First-principles data

With r²SCAN, we obtain for Sr3PdIn2 intermetallic (Pnma) a Fermi-level density of states of 0.76 per eV per atom.
Calculations on HfV4Ru5 intermetallic (P4/mmm) with r²SCAN yield a Fermi-level density of states of 0.92 per eV per atom.
With r2SCAN+rVV10, we obtain for WMoTeSeS2 (P3m1) a Fermi-level density of states of 0.062 per eV per atom.
With r²SCAN, we obtain for La2IrSn8 intermetallic (P4/mmm) a Fermi-level density of states of 0.30 per eV per atom.
Calculations on the calcium iridium zinc arsenide Ca2Ir4ZnAs3 (P-4m2) with r²SCAN yield a Fermi-level density of states of 0.46 per eV per atom.
Calculations on MgAg2In (P4/mmm) with r²SCAN yield a Fermi-level density of states of 0.26 per eV per atom.
Calculations on Pt2Cu3Zn intermetallic (P2_1/m) with r²SCAN yield a Fermi-level density of states of 0.32 per eV per atom.
Calculations on the scandium zirconium tin carbide Sc3ZrSn2C2 (P3m1) with r²SCAN yield a Fermi-level density of states of 0.38 per eV per atom.
Calculations on Ba2InGa2 (C2/c) with r²SCAN yield a Fermi-level density of states of 0.61 per eV per atom.
With r2SCAN+rVV10, we obtain for the barium bismuth oxide Ba8Bi4O3 (I4/mmm) a Fermi-level density of states of 0.67 per eV per atom.
With r²SCAN, we obtain for LaAu4In2 intermetallic (I4/mmm) a Fermi-level density of states of 0.29 per eV per atom.
With r²SCAN, we obtain for Pd5In3 intermetallic (Pbam) a Fermi-level density of states of 0.41 per eV per atom.
Calculations on Sr4InGa intermetallic (P-1) with r²SCAN yield a Fermi-level density of states of 0.44 per eV per atom.
With r2SCAN+rVV10, we obtain for MgInBi intermetallic (Pnma) a Fermi-level density of states of 0.19 per eV per atom.
Calculations on Sc2CuAl9 intermetallic (P4/mmm) with r²SCAN yield a Fermi-level density of states of 0.33 per eV per atom.
Calculations on the vanadium molybdenum germanide V2MoGe (P4_2/mmc) with r²SCAN yield a Fermi-level density of states of 0.39 per eV per atom.